Calculated properties

Within PBEsol, the (001) Hf₂MgS₄ surface (C2/m) (11.0 Å thick layer) is found to have a vacuum work function of 4.92 eV. A neutral In vacancy defect (site 3 of 5) in Al₃In₅Sb₈ (Pm) (calculated in a cell of 32 atoms) was studied in PBEsol, where its calculated maximum bandgap in the neighbourhood of the Fermi energy equals 0.207 eV and its calculated occupied-unoccupied gap equals 0.000 eV. BaSiSe₃ (C2/m) was studied in HSEsol, where its calculated minimum direct band gap equals 3.255 eV. CuPdV₂ (P4/mmm) was studied in r²SCAN+SOC, where its density of states within about 0.4 eV of the Fermi energy equals 0.946 states/eV per atom. Within LDA, a (110) slab of HgCa (≈10 Å thick, Hg → Cd substitution at the outermost Hg sites) is found to have a density of states within about 0.2 eV of the Fermi energy of 0.771 states/eV per atom. A Zn-on-Mg substitution (next to 1 Al, 4 Cu and 8 Mg) in AlCuMg₂ (P4mm) (substituted fraction x = 1/16) was studied in r²SCAN, where its density of states within about 0.4 eV of the Fermi energy equals 0.318 states/eV per atom. Sn substituting for Se in zinc-blende HgSe (F-43m) (6.25% Sn) was studied in OFR2 (remark: doubtful: the moment doesn't fit the electron count, so bands are partly filled on this k-mesh), where its total magnetization of the cell equals 0.961 μB and its largest local magnetic moment (spin contribution) equals 0.148 μB. Within HSE06, a Fe-on-Mn substitution in MnMg₃O₄ (Cmmm) (substituted fraction x = 1/8) (remark: doubtful: it includes the strain energy of another functional's geometry) is found to have an energy of substitution of 0.65 eV. SnGeSi4 (P-3m1) was studied in r²SCAN, where its a-axis length equals 3.996 Å and its unit cell dimension c equals 19.73 Å. Within r²SCAN, a Sb-on-S substitution (next to 6 Sr) in PbSr₄S₅ (I4/mmm) (substituted fraction x = 1/25) (remark: doubtful) is found to have a largest local magnetic moment (spin contribution) of 0.511 μB. the (110) PtRhScY surface (P4mm) (4.7 Å thick layer) was studied in r²SCAN+SOC, where its vacuum work function equals 3.39 eV. Within r²SCAN, Pd substituting for Ni in B2 NiMn (Pm-3m) (1 in 16) is found to have a density of states within about 0.4 eV of the Fermi energy of 0.482 states/eV per atom, a near-EF spin polarization of -36.16 %, a total magnetization of the cell of 76.18 μB and a largest local magnetic moment (spin contribution) of 3.881 μB.